ordered Zr₀.₅Ti₀.₅Si (0 1 0) (Pmc2₁, no. 26), t_film = 5.1 Å / PBE / near-Fermi-level density of states (DOS, window half-width ≈ 0.2 eV) 1.185 states/eV per atom
NbTiO4 (Cmmm), (100) surface, 13.4 Å film / PBEsol / near-Fermi-level density of states (DOS, window half-width ≈ 0.2 eV) 0.478 states/eV per atom
Ta3GeSi5 (C2), (001) surface, 19.8 Å film / WC / near-Fermi-level density of states (DOS, window half-width ≈ 0.2 eV) 0.536 states/eV per atom
CoFe₃B₂ (1 1 0) (Fmm2, no. 42), t_film = 3.6 Å / PBE / near-Fermi-level density of states (DOS, window half-width ≈ 0.2 eV) 0.877 states/eV per atom / DOS spin polarization near EF -48.53 % / maximum spin magnetic moment on a single atom 2.486 Bohr magnetons
alpha-Sn / r²SCAN / near-Fermi-level density of states (DOS, window half-width ≈ 0.2 eV) 0.029 states/eV per atom
Al₂Pt (1 0 0) (I4/mcm, no. 140), t_film = 12.2 Å / r²SCAN / near-Fermi-level density of states (DOS, window half-width ≈ 0.2 eV) 0.374 states/eV per atom
NiSi (0 1 0) (Pmmn, no. 59), t_film = 4.9 Å / r²SCAN+rVV10 / near-Fermi-level density of states (DOS, window half-width ≈ 0.2 eV) 0.514 states/eV per atom
Fe2PtPd (Pmmm), (110) surface, 8.7 Å film / LDA / near-Fermi-level density of states (DOS, window half-width ≈ 0.2 eV) 0.974 states/eV per atom / DOS spin polarization near EF -59.37 % / maximum spin magnetic moment on a single atom 2.950 Bohr magnetons
TiHfN (0 1 0) (Cmmm, no. 65), t_film = 7.5 Å / rev-vdW-DF2 / near-Fermi-level density of states (DOS, window half-width ≈ 0.2 eV) 0.917 states/eV per atom
MoTa₂Si₆ (C222, no. 21) / PBEsol / near-Fermi-level density of states (DOS, window half-width ≈ 0.2 eV) 0.309 states/eV per atom / Voigt–Reuss–Hill shear modulus 153.6 GPa / Hill-averaged Young's modulus 368.7 GPa / Poisson's ratio (Voigt–Reuss–Hill average) 0.200 / vL (polycrystal) 7.035 km s⁻¹ / transverse elastic wave velocity in the polycrystal 4.306 km s⁻¹
4H-Ag (0001), t_film = 4.7 Å / LDA (remark: doubtful) / near-Fermi-level density of states (DOS, window half-width ≈ 0.2 eV) 0.299 states/eV per atom
Ni3Al4 (C2/m), (001) surface, 4.5 Å film / vdW-DF-cx / near-Fermi-level density of states (DOS, window half-width ≈ 0.2 eV) 0.570 states/eV per atom
MoTa, (010) surface slab, around 14 Å thick, {110} surface in the parent cubic setting / r²SCAN / near-Fermi-level density of states (DOS, window half-width ≈ 0.2 eV) 0.735 states/eV per atom
rock-salt LaSb (1 1 0) (Fm3̄m, no. 225), t_film = 11.4 Å / r²SCAN / near-Fermi-level density of states (DOS, window half-width ≈ 0.2 eV) 0.305 states/eV per atom
VTl₂CS (112̄0) (P6̄m2, no. 187), t_film = 5.1 Å / LDA / near-Fermi-level density of states (DOS, window half-width ≈ 0.2 eV) 0.753 states/eV per atom / DOS spin polarization near EF 71.22 %
tetragonal WSi2 (I4/mmm), (001) surface, 15.6 Å film / PBE / near-Fermi-level density of states (DOS, window half-width ≈ 0.2 eV) 0.369 states/eV per atom
Mo₃TiN₂ (Imm2, no. 44) / PBE / near-Fermi-level density of states (DOS, window half-width ≈ 0.2 eV) 0.399 states/eV per atom
B2 ZnAu / PBE / near-Fermi-level density of states (DOS, window half-width ≈ 0.2 eV) 0.238 states/eV per atom / mean Fermi velocity ⟨vF⟩ 14.87 10⁵ m/s
CrMo₃N₄ (101̄0) (P3̄m1, no. 164), t_film = 4.9 Å / PBE (remark: doubtful) / near-Fermi-level density of states (DOS, window half-width ≈ 0.2 eV) 0.566 states/eV per atom
Sn₄Au, (001) surface slab, thickness ≈ 10 Å, Bi substituted for the outermost Sn / PBEsol / near-Fermi-level density of states (DOS, window half-width ≈ 0.2 eV) 0.381 states/eV per atom
NbSe₂ (P6₃/mmc, no. 194) / LDA / near-Fermi-level density of states (DOS, window half-width ≈ 0.2 eV) 0.924 states/eV per atom
L10-ordered GaMn / PBE / near-Fermi-level density of states (DOS, window half-width ≈ 0.2 eV) 0.470 states/eV per atom / mean Fermi velocity ⟨vF⟩ 5.193 10⁵ m/s / DOS spin polarization near EF -28.13 % / maximum spin magnetic moment on a single atom 2.473 Bohr magnetons
AlAu₂, (110) surface slab, thickness ≈ 9 Å, Zn substituted for the outermost Al / PBEsol (remark: doubtful) / near-Fermi-level density of states (DOS, window half-width ≈ 0.2 eV) 0.303 states/eV per atom
PbO-type FeTe, two-dimensional structure, 1L / PBEsol (remark: doubtful) / near-Fermi-level density of states (DOS, window half-width ≈ 0.2 eV) 0.587 states/eV per atom / DOS spin polarization near EF -10.45 %
CuNi, (112̄0) surface slab, approximately 7 Å thick, {110} in cubic notation, with platinum replacing the outermost copper / r²SCAN / near-Fermi-level density of states (DOS, window half-width ≈ 0.2 eV) 0.869 states/eV per atom / DOS spin polarization near EF -64.65 % / maximum spin magnetic moment on a single atom 0.851 Bohr magnetons
6R-CaSi₂ / PW91 / near-Fermi-level density of states (DOS, window half-width ≈ 0.2 eV) 0.170 states/eV per atom
SnCa (0 1 0) (Cmcm, no. 63), t_film = 17.2 Å / LDA / near-Fermi-level density of states (DOS, window half-width ≈ 0.2 eV) 0.476 states/eV per atom
Pd₃Pt₂ (0 1 0) (Immm, no. 71), t_film = 7.9 Å / PBEsol / near-Fermi-level density of states (DOS, window half-width ≈ 0.2 eV) 1.933 states/eV per atom
Ni₂YSi₂ (I4/mmm, no. 139) / LDA (VWN) / near-Fermi-level density of states (DOS, window half-width ≈ 0.2 eV) 0.624 states/eV per atom
WCoAl (P3112), (0001) surface, 4.3 Å film / LDA / near-Fermi-level density of states (DOS, window half-width ≈ 0.2 eV) 0.691 states/eV per atom
Al₃NiPt (112̄0) (P3m1, no. 156), t_film = 6.2 Å / PBE / near-Fermi-level density of states (DOS, window half-width ≈ 0.2 eV) 0.399 states/eV per atom
TiSTe (P3m1, no. 156), two-dimensional structure, layer count 3 / PBE+D3(BJ) / near-Fermi-level density of states (DOS, window half-width ≈ 0.2 eV) 0.442 states/eV per atom